Calculated properties

CH₃CCH/Al₃Ta(110) (Al-terminated) by detailed balance with unit sticking on rev-vdW-DF2 (remark: this method missed its lab check on binding energies) → common logarithm of the desorption rate coefficient k_des in s⁻¹ at 200 °C 0.0, common logarithm of the desorption rate coefficient k_des in s⁻¹ at 300 °C 3.0, common logarithm of the desorption rate coefficient k_des in s⁻¹ at 400 °C 5.1
amorphous InGaZnO₄ bearing 6.9 OH groups per square nanometer, Al atom (bonded to 2 C and Cl, and to O of the surface) of intact adsorbed AlMe2Cl, coverage 0.86 per nm² by PBEsol ΔSCF on r2SCAN+rVV10 geometries (remark: its lab check passed, but had no case like this; one small patch, and a learned potential made the glass; the surface is metastable, as it has a lower form; its calibration, in a metal, may not carry over; a bond of the surface opens) → Al 2p3/2 core-electron binding energy (CEBE) from the adsorbate-free substrate's vacuum level on a scale anchored to one measured line 78.15 eV
amorphous InGaZnO_x (In/Ga/Zn molar ratio 2/1/1), Ga atom (bonded to 4 O; 3.25 Å from the defect) at an O vacancy holding one H (charge -1; as H on metal; the missing O was bonded to 1 Ga and 2 Zn; nearest metals Zn at 1.6 Å, Ga at 1.6 Å, Zn at 2.2 Å, Zn at 2.6 Å and In at 3.3 Å) by r2SCAN meta-GGA (remark: such values missed their lab check; a learned potential made the glass; the structure isn't a minimum in HSE06; it may ionize in a larger cell; metals trap two of the electrons, and in HSE06 such forms are almost never as stable as charge +1; the sign means little, as η is near 1) → C_Q(⁷¹Ga) 9.8 MHz, asymmetry parameter of the nuclear quadrupole interaction 0.92
electron-attachment-induced SiH₃ loss from gas-phase Te(SiH₃)₂ giving Te(SiH₃)⁻ by r2SCAN-D4//ωB97X-D3(BJ) (remark: not checked against measurements) → thermodynamic energy threshold E_thr at 0 K 0.19 eV
amorphous Ta₂O₅ surface bearing 4.7 OH groups per nm², tetrakis(dimethylamido)molybdenum adsorbed, 1.27 nm² cell, gas at 10 Pa by transition-state theory on rev-vdW-DF2//r2SCAN+rVV10 (remark: not checked against measurements; one patch of a glass that a learned potential made; the slab has a lower form) → base-10 logarithm of the equilibrium fractional coverage of the intact adsorbate at 250 °C, without reactions -9.3
the gas-phase dissociative ionization e⁻ + AlOI → AlO + I⁺ + 2 e⁻ by PBE0-D3(BJ)//ωB97X-D3(BJ) (remark: not checked against measurements) → thermodynamic energy threshold E_thr at 0 K 13.30 eV
removal of a neutral N₂ fragment from W(CO)₃(N₂)⁺ in vacuum to leave W(CO)₃⁺ by ωB97M-V//ωB97X-D3(BJ) (remark: not checked against measurements; far from the other functionals) → dissociation energy at 0 K 1.11 eV
reaction NH3* → NH2* + H* on Ru(0001) precovered with 1.3 dmpd per nm², 1.59 nm² cell, dmpd: 2,4-dimethylpentadienyl by optB88-vdW//rev-vdW-DF2 (remark: not checked against measurements) → surface reaction energy ΔE, each adsorbate in its own cell -0.24 eV
the reaction CH3C(CH2)CH3* → CH3C(CH)CH3* + H* on Cu(111) by rev-vdW-DF2 (remark: this method missed its lab check) → activation barrier relative to the adsorbed reactant 1.49 eV, saddle-point energy with respect to the gaseous reactant 0.98 eV
one Pt atom adsorbed on freestanding graphene with an SW defect, at the transition state for passing through by r2SCAN+rVV10 (remark: the spin state depends on the k-mesh) → Hirshfeld spin moment of Pt 0.40 μB, net spin moment 2 μB
reaction Co(CH₃N(CH₂)CH₂CH₂N(CH₃)CH₃)* → Co* + CH₃N(CH₂)CH₂CH₂N(CH₃)CH₃* on Co/Si-terminated CoSi(100) by r2SCAN+rVV10//rev-vdW-DF2 (remark: this method puts whole depositions too far uphill; the energy of spin polarization is rev-vdW-DF2's; the slab's lower magnetic state isn't used) → surface reaction energy ΔE, each adsorbate in its own cell 0.96 eV
SiH₄* + I* -> SiH₃* + HI* step on the Si-terminated TaSi₂(10-12) slab by rev-vdW-DF2 (remark: the barrier may be far too high, as the path may not begin at the reactant's lowest pose) → transition-state Si–H bond length for the bond being broken 2.07 Å, d_TS(H-I), forming bond 1.93 Å, abs(ν_imag) at the TS, rigid slab 681 cm^-1, net Bader charge of the adsorbate at the transition state -0.66 e, ZPE difference between transition state and initial state -0.13 eV